Calculated properties

wurtzite AlN with Sc on 33.3% of the cation sites ((0001) film at +2% biaxial strain, one quasi-random Al32Sc16N48 cell, single domain) was studied in GGA-PBEsol (remark: not checked against measurements), where its piezoelectric tensor element e33 equals 3.61 C/m2, its piezoelectric tensor element e31 equals -0.79 C/m2, its piezoelectric tensor element e15 equals -0.13 C/m2 and its e31,f piezoelectric coefficient of a substrate-clamped film equals -4.28 C/m2. wurtzite Al$_{0.75}$Sc$_{0.25}$N with 8.33% Ca and 8.33% Hf on the cation sublattice (zero stress, single Al$_{28}$Sc$_{12}$Hf$_{4}$Ca$_{4}$N$_{48}$ SQS, monodomain state) was studied in r²SCAN (remark: not checked against measurements), where its piezoelectric tensor element e33 equals 2.52 C/m2, its piezoelectric tensor element e31 equals -0.70 C/m2, its piezoelectric tensor element e15 equals -0.26 C/m2 and its e31,f piezoelectric coefficient of a substrate-clamped film equals -2.36 C/m2. polar orthorhombic (Pca21) ZrO2 with Ba on 6.25% of the cation sites and compensating vacancies on 3.12% of the O sites ((001) film at -2% biaxial strain, one quasi-random Zr30Ba2O62 cell, single domain, axis 1 the long one and 3 along the polarization as counted from fluorite) was studied in r²SCAN (remark: not checked against measurements; functionals disagree widely), where its piezoelectric tensor element e33 equals -0.87 C/m2. AlN (wurtzite), Gd content 16.7% of cation sites ((0001) film, 0% epitaxial strain, one Al$_{40}$Gd$_{8}$N$_{48}$ SQS supercell, single-domain state) was studied in GGA-PBEsol (remark: not checked against measurements), where its piezoelectric tensor element e33 equals 1.71 C/m2, its piezoelectric tensor element e31 equals -0.72 C/m2, its piezoelectric tensor element e15 equals -0.42 C/m2 and its e31,f piezoelectric coefficient of a substrate-clamped film equals -1.43 C/m2. Within GGA-PBEsol, wurtzite GaN with 6.25% Zn and 2.08% W on the cation sublattice (zero stress, single Ga$_{44}$Zn$_{3}$WN$_{48}$ SQS, monodomain state) (remark: not checked against measurements) is found to have a piezoelectric tensor element e33 of 0.74 C/m2, a piezoelectric tensor element e31 of -0.44 C/m2, a piezoelectric tensor element e15 of -0.27 C/m2 and an e31,f piezoelectric coefficient of a substrate-clamped film of -0.63 C/m2. wurtzite GaN with 16.7% Mg and 16.7% Hf on the cation sublattice ((0001) film, -2% epitaxial strain, one Ga$_{32}$Mg$_{8}$Hf$_{8}$N$_{48}$ SQS supercell, single-domain state) was studied in GGA-PBEsol (remark: not checked against measurements), where its piezoelectric tensor element e33 equals 1.02 C/m2, its piezoelectric tensor element e31 equals -0.62 C/m2, its piezoelectric tensor element e15 equals -0.40 C/m2 and its e31,f piezoelectric coefficient of a substrate-clamped film equals -1.03 C/m2. Hf$_{0.5}$Zr$_{0.5}$O$_{2}$, polar orthorhombic phase (Pca21) (Hf$_{16}$Zr$_{16}$O$_{64}$ SQS (one configuration), (111) film, in-plane strain 0% biaxial, single domain, long axis labelled 1, polarization axis labelled 3 with its sense taken from the fluorite parent) was studied in GGA-PBEsol (remark: not checked against measurements), where its piezoelectric tensor element e33 equals -1.44 C/m2, its piezoelectric tensor element e31 equals -1.54 C/m2, its piezoelectric tensor element e32 equals -1.58 C/m2, its piezoelectric tensor element e15 equals -0.24 C/m2 and its piezoelectric tensor element e24 equals 0.73 C/m2. AlN (wurtzite), Y content 16.7% of cation sites ((0001) film, +2% epitaxial strain, one Al$_{40}$Y$_{8}$N$_{48}$ SQS supercell, single-domain state) was studied in r²SCAN (remark: not checked against measurements), where its piezoelectric tensor element e33 equals 2.09 C/m2, its piezoelectric tensor element e31 equals -0.58 C/m2, its piezoelectric tensor element e15 equals -0.22 C/m2 and its e31,f piezoelectric coefficient of a substrate-clamped film equals -1.47 C/m2. Within r²SCAN, polar orthorhombic (Pca21) HfO2 with Ca on 3.12% of the cation sites and compensating vacancies on 1.56% of the O sites ((111) film at +2% biaxial strain, one quasi-random Hf31CaO63 cell, single domain, axis 1 the long one and 3 along the polarization as counted from fluorite) (remark: not checked against measurements) is found to have a piezoelectric tensor element e33 of -1.31 C/m2, a piezoelectric tensor element e31 of -2.70 C/m2, a piezoelectric tensor element e32 of -1.70 C/m2, a piezoelectric tensor element e15 of -0.49 C/m2 and a piezoelectric tensor element e24 of 0.53 C/m2. Within DFT-LDA, vacancy-compensated Gd-doped Pca2₁ HfO$_{2}$, Gd on 12.5% of cation sites and vacancies on 3.12% of O sites (Hf$_{28}$Gd$_{4}$O$_{62}$ SQS (one configuration), (111) film, in-plane strain +2% biaxial, single domain, long axis labelled 1, polarization axis labelled 3 with its sense taken from the fluorite parent) (remark: not checked against measurements; the polar phase is strongly distorted; functionals disagree widely) is found to have a piezoelectric tensor element e33 of -0.49 C/m2. wurtzite GaN with Y on 8.33% of the cation sites ((0001) film at 0% biaxial strain, one quasi-random Ga44Y4N48 cell, single domain) was studied in r²SCAN+rVV10 (remark: not checked against measurements), where its piezoelectric tensor element e33 equals 1.13 C/m2, its piezoelectric tensor element e31 equals -0.52 C/m2, its piezoelectric tensor element e15 equals -0.32 C/m2 and its e31,f piezoelectric coefficient of a substrate-clamped film equals -0.89 C/m2. Within GGA-PBEsol, vacancy-compensated Y-doped Pca2₁ HfO$_{2}$, Y on 6.25% of cation sites and vacancies on 1.56% of O sites (Hf$_{30}$Y$_{2}$O$_{63}$ SQS (one configuration), (111) film, in-plane strain 0% biaxial, single domain, long axis labelled 1, polarization axis labelled 3 with its sense taken from the fluorite parent) (remark: not checked against measurements) is found to have a piezoelectric tensor element e33 of -1.20 C/m2, a piezoelectric tensor element e31 of -1.29 C/m2, a piezoelectric tensor element e32 of -1.31 C/m2, a piezoelectric tensor element e15 of -0.18 C/m2 and a piezoelectric tensor element e24 of 0.66 C/m2. Within r²SCAN+rVV10, GaN (wurtzite), B content 4.17% of cation sites ((0001) film, -2% epitaxial strain, one Ga$_{46}$B$_{2}$N$_{48}$ SQS supercell, single-domain state) (remark: not checked against measurements) is found to have a piezoelectric tensor element e33 of 0.50 C/m2, a piezoelectric tensor element e31 of -0.61 C/m2, a piezoelectric tensor element e15 of -0.40 C/m2 and an e31,f piezoelectric coefficient of a substrate-clamped film of -0.74 C/m2. Within r²SCAN, polar orthorhombic (Pca21) HfO2 with La on 6.25% of the cation sites, compensating vacancies on 1.56% of the O sites and uncompensated vacancies on 3.12% of the O sites (stress-free, one quasi-random Hf30La2O61 cell, single domain, axis 1 the long one and 3 along the polarization as counted from fluorite) (remark: not checked against measurements) is found to have a piezoelectric tensor element e33 of -1.46 C/m2, a piezoelectric tensor element e31 of -1.71 C/m2, a piezoelectric tensor element e32 of -1.45 C/m2, a piezoelectric tensor element e15 of -0.28 C/m2 and a piezoelectric tensor element e24 of 0.58 C/m2. wurtzite Ga0.75Sc0.25N with Gd on 16.7% of the cation sites (stress-free, one quasi-random Ga28Sc12Gd8N48 cell, single domain) was studied in GGA-PBEsol (remark: not checked against measurements), where its piezoelectric tensor element e33 equals 2.14 C/m2, its piezoelectric tensor element e31 equals -0.57 C/m2, its piezoelectric tensor element e15 equals -0.28 C/m2 and its e31,f piezoelectric coefficient of a substrate-clamped film equals -1.92 C/m2. Within r²SCAN, Gd–Ce co-doped polar o-phase Hf$_{0.5}$Zr$_{0.5}$O$_{2}$ (Pca2_1) with Gd on 12.5% and Ce on 6.25% of cation sites, compensated by vacancies on 3.12% of O sites (σ = 0, Hf$_{13}$Zr$_{13}$Gd$_{4}$Ce$_{2}$O$_{62}$ SQS (one configuration), monodomain, direction 1 = longest axis, direction 3 = +P defined from the fluorite structure) (remark: not checked against measurements; the polar phase is strongly distorted; a more distorted form of the stress-free polar phase is lower; functionals disagree widely) is found to have a piezoelectric tensor element e33 of -0.76 C/m2. Within r²SCAN, wurtzite AlN with 25% Mg and 12.5% Ta on the cation sublattice ((0001) film, -3% epitaxial strain, one Al$_{30}$Mg$_{12}$Ta$_{6}$N$_{48}$ SQS supercell, single-domain state) (remark: not checked against measurements) is found to have a piezoelectric tensor element e33 of 1.18 C/m2, a piezoelectric tensor element e31 of -0.69 C/m2, a piezoelectric tensor element e15 of -0.50 C/m2 and an e31,f piezoelectric coefficient of a substrate-clamped film of -1.11 C/m2. Within r²SCAN, ZrO$_{2}$ (Pca2₁) doped with Sn at 25% of the cation sublattice (σ = 0, Zr$_{24}$Sn$_{8}$O$_{64}$ SQS (one configuration), monodomain, direction 1 = longest axis, direction 3 = +P defined from the fluorite structure) (remark: not checked against measurements) is found to have a piezoelectric tensor element e33 of -2.96 C/m2, a piezoelectric tensor element e31 of -4.93 C/m2, a piezoelectric tensor element e32 of -2.69 C/m2, a piezoelectric tensor element e15 of -0.69 C/m2 and a piezoelectric tensor element e24 of 0.31 C/m2. vacancy-compensated Ni-doped Pca2₁ HfO$_{2}$, Ni on 6.25% of cation sites and vacancies on 3.12% of O sites (σ = 0, Hf$_{30}$Ni$_{2}$O$_{62}$ SQS (one configuration), monodomain, direction 1 = longest axis, direction 3 = +P defined from the fluorite structure) was studied in DFT-LDA (remark: not checked against measurements; the gap is narrow, which makes responses unsure), where its piezoelectric tensor element e33 equals -0.97 C/m2, its piezoelectric tensor element e31 equals -0.70 C/m2, its piezoelectric tensor element e32 equals -1.05 C/m2, its piezoelectric tensor element e15 equals 0.00 C/m2 and its piezoelectric tensor element e24 equals 0.67 C/m2. Within HSE, polar orthorhombic (Pca21) Hf0.5Zr0.5O2 with La on 3.12% of the cation sites, Sc on 3.12% of the cation sites and compensating vacancies on 1.56% of the O sites (stress-free, one quasi-random Hf15Zr15LaScO63 cell, single domain, axis 1 the long one and 3 along the polarization as counted from fluorite) (remark: not checked against measurements) is found to have a piezoelectric tensor element e33 of -1.32 C/m2, a piezoelectric tensor element e31 of -1.76 C/m2, a piezoelectric tensor element e32 of -1.66 C/m2, a piezoelectric tensor element e15 of -0.31 C/m2 and a piezoelectric tensor element e24 of 0.51 C/m2. GaN (wurtzite), Y content 16.7% of cation sites ((0001) film, -3% epitaxial strain, one Ga$_{40}$Y$_{8}$N$_{48}$ SQS supercell, single-domain state) was studied in GGA-PBEsol (remark: not checked against measurements), where its piezoelectric tensor element e33 equals 0.65 C/m2, its piezoelectric tensor element e31 equals -0.71 C/m2, its piezoelectric tensor element e15 equals -0.56 C/m2 and its e31,f piezoelectric coefficient of a substrate-clamped film equals -0.96 C/m2. wurtzite AlN with 8.33% In and 8.33% Lu on the cation sublattice (zero stress, single Al$_{40}$In$_{4}$Lu$_{4}$N$_{48}$ SQS, monodomain state) was studied in r²SCAN+rVV10 (remark: not checked against measurements), where its piezoelectric tensor element e33 equals 1.56 C/m2, its piezoelectric tensor element e31 equals -0.62 C/m2, its piezoelectric tensor element e15 equals -0.34 C/m2 and its e31,f piezoelectric coefficient of a substrate-clamped film equals -1.16 C/m2. Within r²SCAN+rVV10, wurtzite AlN with 25% Mg and 12.5% V on the cation sublattice (zero stress, single Al$_{30}$Mg$_{12}$V$_{6}$N$_{48}$ SQS, monodomain state) (remark: not checked against measurements; the gap is narrow, which makes responses unsure) is found to have a piezoelectric tensor element e33 of 1.72 C/m2, a piezoelectric tensor element e31 of -0.54 C/m2, a piezoelectric tensor element e15 of -0.21 C/m2 and an e31,f piezoelectric coefficient of a substrate-clamped film of -1.31 C/m2. wurtzite Al0.75Sc0.25N with Si on 8.33% of the cation sites and C on 8.33% of the anion sites (stress-free, one quasi-random Al32Sc12Si4C4N44 cell, single domain) was studied in HSE (remark: not checked against measurements), where its piezoelectric tensor element e33 equals 2.45 C/m2, its piezoelectric tensor element e31 equals -0.72 C/m2, its piezoelectric tensor element e15 equals -0.23 C/m2 and its e31,f piezoelectric coefficient of a substrate-clamped film equals -2.01 C/m2. Within DFT-LDA, wurtzite AlN with Zn on 16.7% of the cation sites and Ti on 16.7% of the cation sites ((0001) film at -1% biaxial strain, one quasi-random Al32Zn8Ti8N48 cell, single domain) (remark: not checked against measurements) is found to have a piezoelectric tensor element e33 of 1.52 C/m2, a piezoelectric tensor element e31 of -0.67 C/m2, a piezoelectric tensor element e15 of -0.34 C/m2 and an e31,f piezoelectric coefficient of a substrate-clamped film of -1.31 C/m2. Within DFT-LDA, Y–Sc co-doped polar o-phase HfO$_{2}$ (Pca2_1) with Y on 3.12% and Sc on 3.12% of cation sites, compensated by vacancies on 1.56% of O sites (σ = 0, Hf$_{30}$YScO$_{63}$ SQS (one configuration), monodomain, direction 1 = longest axis, direction 3 = +P defined from the fluorite structure) (remark: not checked against measurements) is found to have a piezoelectric tensor element e33 of -1.35 C/m2, a piezoelectric tensor element e31 of -1.07 C/m2, a piezoelectric tensor element e32 of -1.23 C/m2, a piezoelectric tensor element e15 of -0.12 C/m2 and a piezoelectric tensor element e24 of 0.70 C/m2. Within r²SCAN, non-centrosymmetric orthorhombic ZrO$_{2}$ (Pca2_1) with a cation-site Y fraction of 12.5%, a compensating O-site vacancy fraction of 3.12% and the dopants filling neighbouring cation sheets one at a time perpendicular to the a direction (zero external stress, Zr$_{28}$Y$_{4}$O$_{62}$ periodic cell, one domain, index 1 for the long axis and 3 for the polar axis, pointing along P relative to fluorite) (remark: not checked against measurements; the polar phase is strongly distorted) is found to have a piezoelectric tensor element e33 of -0.65 C/m2, a piezoelectric tensor element e31 of -0.25 C/m2, a piezoelectric tensor element e32 of -1.01 C/m2, a piezoelectric tensor element e15 of 0.14 C/m2 and a piezoelectric tensor element e24 of 1.38 C/m2. Within r²SCAN, wurtzite AlN with 4.17% Ca and 4.17% Ti on the cation sublattice (zero stress, single Al$_{44}$Ca$_{2}$Ti$_{2}$N$_{48}$ SQS, monodomain state) (remark: not checked against measurements) is found to have a piezoelectric tensor element e33 of 1.57 C/m2, a piezoelectric tensor element e31 of -0.56 C/m2, a piezoelectric tensor element e15 of -0.29 C/m2 and an e31,f piezoelectric coefficient of a substrate-clamped film of -1.09 C/m2. Within r²SCAN+rVV10, wurtzite GaN in which Zn replaces 4.17% of the cations and O replaces 4.17% of the anions (zero stress, single Ga$_{46}$Zn$_{2}$N$_{46}$O$_{2}$ SQS, monodomain state) (remark: not checked against measurements) is found to have a piezoelectric tensor element e33 of 0.81 C/m2, a piezoelectric tensor element e31 of -0.44 C/m2, a piezoelectric tensor element e15 of -0.31 C/m2 and an e31,f piezoelectric coefficient of a substrate-clamped film of -0.64 C/m2. vacancy-compensated Be-doped Pca2₁ HfO$_{2}$, Be on 3.12% of cation sites and vacancies on 1.56% of O sites (σ = 0, Hf$_{31}$BeO$_{63}$ SQS (one configuration), monodomain, direction 1 = longest axis, direction 3 = +P defined from the fluorite structure) was studied in GGA-PBEsol (remark: not checked against measurements), where its piezoelectric tensor element e33 equals -1.61 C/m2, its piezoelectric tensor element e31 equals -1.51 C/m2, its piezoelectric tensor element e32 equals -1.47 C/m2, its piezoelectric tensor element e15 equals -0.16 C/m2 and its piezoelectric tensor element e24 equals 0.61 C/m2. Within r²SCAN+rVV10, vacancy-compensated Sr-doped Pca2₁ ZrO$_{2}$, Sr on 6.25% of cation sites and vacancies on 3.12% of O sites (Zr$_{30}$Sr$_{2}$O$_{62}$ SQS (one configuration), (001) film, in-plane strain -2% biaxial, single domain, long axis labelled 1, polarization axis labelled 3 with its sense taken from the fluorite parent) (remark: not checked against measurements; functionals disagree widely) is found to have a piezoelectric tensor element e33 of -1.14 C/m2. GaN (wurtzite), Lu content 33.3% of cation sites ((0001) film, +3% epitaxial strain, one Ga$_{32}$Lu$_{16}$N$_{48}$ SQS supercell, single-domain state) was studied in r²SCAN (remark: not checked against measurements), where its piezoelectric tensor element e33 equals 2.45 C/m2, its piezoelectric tensor element e31 equals -0.43 C/m2, its piezoelectric tensor element e15 equals -0.09 C/m2 and its e31,f piezoelectric coefficient of a substrate-clamped film equals -1.82 C/m2.